Calculated properties

With r²SCAN, we obtain for substitutional Ru on the S site (site 8 of 8) in AsS2 [P2_1] (substitution level 1/16) (remark: doubtful: the moment doesn't fit the electron count, so bands are partly filled on this k-mesh) a net spin magnetization integrated over the cell of 1.899 Bohr magnetons and a largest on-site spin moment of 0.827 Bohr magnetons.
Calculations on substitutional Co on the Zn site in tetragonal ZnV2O4 (substitution level 1/4) with HSEsol (remark: not the ground state) yield a net spin magnetization integrated over the cell of 19 Bohr magnetons and a largest on-site spin moment of 2.613 Bohr magnetons.
Calculations on a neutral vacant Mo site (next to 3 Se and 3 Te) in ordered MoS0.5SeTe0.5 [P-6m2] (36-atom supercell) with LDA yield a net spin magnetization integrated over the cell of 0.003 Bohr magnetons and a largest on-site spin moment of 0.000 Bohr magnetons.
Calculations on a neutral vacant Al site (site 7 of 7) in ordered In0.125Al0.875P0.625As0.375 [Cm] (32-atom supercell) with GGA-PBEsol yield a net spin magnetization integrated over the cell of 1.004 Bohr magnetons.
With MS0, we obtain for substitutional Fe on the Al site (site 1 of 2) in monocalcium aluminate [P2_1/m] (substitution level 1/8) a net spin magnetization integrated over the cell of 3 Bohr magnetons and a largest on-site spin moment of 2.724 Bohr magnetons.
With r2SCAN+D3(BJ), we obtain for Se substituting for Br in WCl3Br [C2/m] (1 in 6) (remark: doubtful) a net spin magnetization integrated over the cell of 1 Bohr magnetons.
With GGA-PBEsol, we obtain for a neutral vacant Si site (site 2 of 12) in ordered Sn0.0625Ge0.1875Si0.75 [P1] (48-atom supercell) (remark: doubtful: the moment doesn't fit the electron count, so bands are partly filled on this k-mesh) a net spin magnetization integrated over the cell of 1.082 Bohr magnetons and a largest on-site spin moment of 0.081 Bohr magnetons.
Calculations on a neutral vacant In site in In2Al5Sb7 (indium aluminum antimonide) [I-4m2] (28-atom supercell) with r²SCAN (remark: doubtful) yield a net spin magnetization integrated over the cell of 0.906 Bohr magnetons.
Calculations on substitutional Li on the Ni site in wolframite-type nickel molybdate [P2/c] (25% Li-doped) with LAK (remark: not the ground state) yield a net spin magnetization integrated over the cell of 5 Bohr magnetons and a largest on-site spin moment of 1.480 Bohr magnetons.
With r2SCAN+rVV10, we obtain for substitutional Re on the Al site (4-fold site) in theta-alumina [C2/m] (4.17% Re-doped) a net spin magnetization integrated over the cell of 2 Bohr magnetons and a largest on-site spin moment of 1.071 Bohr magnetons.
Calculations on substitutional Bi on the Se site in SrLaAsSe [R3m] (substitution level 1/7) with BLYP (remark: doubtful) yield a net spin magnetization integrated over the cell of 0.329 Bohr magnetons and a largest on-site spin moment of 0.099 Bohr magnetons.
Calculations on substitutional Sn on the Ga site in AgGa2AsSe2 [I-4m2] (substitution level 1/10) with SOGGA (remark: doubtful: the moment doesn't fit the electron count, so bands are partly filled on this k-mesh) yield a net spin magnetization integrated over the cell of 0.749 Bohr magnetons and a largest on-site spin moment of 0.123 Bohr magnetons.
With GGA-PBEsol, we obtain for Bi substituting for Te in Cd4Se3Te [Pc] (1 in 4) (remark: doubtful) a net spin magnetization integrated over the cell of 0.332 Bohr magnetons and a largest on-site spin moment of 0.076 Bohr magnetons.
With r2SCAN+rVV10, we obtain for substitutional Cr on the Ga site in zinc-blende gallium nitride [F-43m] (substitution level 1/27) a net spin magnetization integrated over the cell of 2.956 Bohr magnetons and a largest on-site spin moment of 2.420 Bohr magnetons.
With LDA, we obtain for substitutional N on the O site in CsK4CuO2Se [P4/mmm] (substitution level 1/8) a net spin magnetization integrated over the cell of 1 Bohr magnetons and a largest on-site spin moment of 0.633 Bohr magnetons.
With mBJ, we obtain for substitutional Co on the Zn site in ilmenite-type zinc metastannate (25% Co-doped) a net spin magnetization integrated over the cell of 3 Bohr magnetons and a largest on-site spin moment of 2.800 Bohr magnetons.
With r2SCAN+rVV10, we obtain for substitutional Cr on the Te site (3-fold site) in beta-arsenic telluride (substitution level 1/21) (remark: doubtful: the moment doesn't fit the electron count, so bands are partly filled on this k-mesh) a net spin magnetization integrated over the cell of 3.381 Bohr magnetons and a largest on-site spin moment of 3.426 Bohr magnetons.
Calculations on a neutral vacant Te site in LiLuTe2 (lithium lutetium telluride) [P-3m1] (36-atom supercell) with r²SCAN (remark: doubtful: the moment doesn't fit the electron count, so bands are partly filled on this k-mesh) yield a net spin magnetization integrated over the cell of 0.786 Bohr magnetons and a largest on-site spin moment of 0.062 Bohr magnetons.
With PBEsol+SOC, we obtain for substitutional Ge on the Al site in titanite-type CaAlSiO4F (substitution level 1/6) a net spin magnetization integrated over the cell of 1 Bohr magnetons, a largest on-site spin moment of 0.367 Bohr magnetons and a maximum absolute local orbital moment of 0.000 Bohr magnetons.
Calculations on Ge substituting for Ga (site 1 of 2) in Sc3GaO6 [R-3] (1 in 4) with HSE06 (remark: doubtful) yield a net spin magnetization integrated over the cell of 0.000 Bohr magnetons and a largest on-site spin moment of 0.000 Bohr magnetons.
With r2SCAN+rVV10, we obtain for a neutral vacant O site (site 3 of 3) in h-lithium manganese borate (36-atom supercell) (remark: not the ground state) a net spin magnetization integrated over the cell of 30 Bohr magnetons and a largest on-site spin moment of 4.349 Bohr magnetons.
With GGA-PBEsol, we obtain for substitutional Cd on the In site (site 2 of 2) in NaScIn2Cl6 (sodium scandium indium chloride) [R3] (substitution level 1/8) a net spin magnetization integrated over the cell of 1 Bohr magnetons and a largest on-site spin moment of 0.419 Bohr magnetons.
With GGA-PBEsol, we obtain for substitutional N on the S site in Na2BeS2 (sodium beryllium sulfide) [C2/c] (substitution level 1/12) (remark: doubtful: it relaxed to a cell whose proportions differ from the given one's by over 8%) a net spin magnetization integrated over the cell of 1.003 Bohr magnetons and a largest on-site spin moment of 0.456 Bohr magnetons.
Calculations on a neutral vacant Se site (next to 3 Ba, 1 Ca and 2 Sr) in ordered Ba0.5Sr0.25Ca0.25Se [P2/m] (32-atom supercell) with BLYP (remark: doubtful: a missing or small moment may come from starting with too little spin, or none) yield a net spin magnetization integrated over the cell of 0.000 Bohr magnetons and a largest on-site spin moment of 0.000 Bohr magnetons.
Calculations on substitutional vanadium on the Ti site in Li2Ag2TiS4 (lithium silver titanium sulfide) [I-42m] (substitution level 1/4) with r2SCAN+D3(BJ)-ATM yield a net spin magnetization integrated over the cell of 1 Bohr magnetons and a largest on-site spin moment of 0.965 Bohr magnetons.
Calculations on substitutional Re on the Ge site in Ge2As2Te5 [P-3m1] (12.5% Re-doped) with HSE06 (remark: doubtful) yield a net spin magnetization integrated over the cell of 1 Bohr magnetons and a largest on-site spin moment of 0.780 Bohr magnetons.
With PBEsol+D3, we obtain for substitutional Se on the Br site (2-fold site) in cesium tribromide [R-3m] (substitution level 1/24) a net spin magnetization integrated over the cell of 1 Bohr magnetons and a largest on-site spin moment of 0.652 Bohr magnetons.
Calculations on As substituting for S in CsAcS2 [R-3m] (1 in 14) with PBEsol+SOC yield a net spin magnetization integrated over the cell of 0.958 Bohr magnetons, a largest on-site spin moment of 0.285 Bohr magnetons and a maximum absolute local orbital moment of 0.051 Bohr magnetons.
Calculations on a neutral vacant B site in Ga4BP5 [R3m] (40-atom supercell) with r²SCAN (remark: doubtful: the moment doesn't fit the electron count, so bands are partly filled on this k-mesh) yield a net spin magnetization integrated over the cell of 0.556 Bohr magnetons and a largest on-site spin moment of 0.068 Bohr magnetons.
Calculations on a neutral vacant Zr site in strontium zirconate [C2/m] (40-atom supercell) with AM05 yield a net spin magnetization integrated over the cell of 3.998 Bohr magnetons and a largest on-site spin moment of 0.915 Bohr magnetons.
With GGA-PBEsol, we obtain for a neutral vacant In site (site 1 of 3) in a sheet of ordered In0.875Ga0.125Se (32-atom supercell) (remark: doubtful) a net spin magnetization integrated over the cell of 0.333 Bohr magnetons and a largest on-site spin moment of 0.042 Bohr magnetons.
Calculations on substitutional In on the Mg site in wurtzite magnesium telluride [P6_3mc] (substitution level 1/18) with GGA-PBEsol (remark: doubtful) yield a net spin magnetization integrated over the cell of 0.497 Bohr magnetons and a largest on-site spin moment of 0.110 Bohr magnetons.